| Compound | Symmetry | System | Theory | Remark | Surface energy [J m⁻²] |
|---|---|---|---|---|---|
| tin ditelluride(01-11) slab | P-3m1 | - | r²SCAN+rVV10 | - | 0.34 |
| AlGe2Si2As(10-10) slab | P3m1 | - | r2SCAN | may be polar | 1.25 |
| PmCu2BS4(10-11) slab | P3_121 | - | r2SCAN | - | 0.61 |
| LiCaCuGeS4(110) slab | Pc | - | r2SCAN | - | 0.39 |
| lithium lutetium molybdenum oxide LiLuMo2O8 | I-4 | (112) facet | r2SCAN | - | 0.58 |
| rubidium copper selenide Rb3Cu5Se5 | C222_1 | (130) facet | r²SCAN+rVV10 | perhaps lowered by a distortion | 0.32 |
| MoOsB4 | Pmma | (111) surface | r2SCAN | - | 3.26 |
| chromium technetium carbide Cr3Tc2C4 | R3m | (0001) facet, NSP calculation | r2SCAN | - | 2.77 |
| Ta3Ge | Pnma | (100) surface | r2SCAN | - | 2.53 |
| ordered Hf0.875Zr0.125O2(101) slab | P-1 | - | r2SCAN | - | 1.50 |
| GdBiFe2O6 | Pmn21 | (010) surface | r2SCAN | - | 0.82 |
| cobalt iron gold oxide Co2FeAu3O6 | C2/m | (13-1) facet | r²SCAN+U | - | 0.99 |
| Zr6RuOs2 intermetallic | I4/mcm | (110) facet | r2SCAN | - | 1.95 |
| terbium iron germanide TbFe6Ge4 | R-3m | (11-20) facet | r2SCAN | - | 1.46 |
| PbSn2GeTe4(31-1) slab | Cm | - | r²SCAN+rVV10 | - | 0.34 |
| LiCr(SeO3)2(11-22) slab | P3 | - | r²SCAN+U | - | 0.65 |
| palladium gold oxide Pd7Au2O10 | P-1 | (103) facet | r2SCAN | - | 0.96 |
| Sn6SiO8(11-20) slab | P6_3mc | - | r2SCAN | - | 0.31 |
| LiPtGa intermetallic | P6_3/mmc | (0001) facet | r2SCAN | - | 0.85 |
| SrTaN2 | R-3m | (10-14) surface | r2SCAN | - | 0.75 |
| Y2Zn17 intermetallic | R-3m | (0001) facet | r2SCAN | - | 1.17 |
| bismuth tantalum selenide BiTaSe2 | P-6m2 | (0001) facet | r²SCAN+rVV10 | - | 0.55 |
| NbW3 intermetallic | Immm | (001) facet | r2SCAN | - | 3.25 |
| Y2Mn3Fe | R-3m | (10-14) surface | r2SCAN | - | 1.49 |